Formula, Symmetry, Theory, Bulk modulus B [GPa]
MoZr2N3, No. 63, r²SCAN, 289
V2FeMnO6, No. 1, r²SCAN+U, 166
NbMnN, No. 129, PBEsol, 284
MoY2O5, No. 83, r²SCAN, 161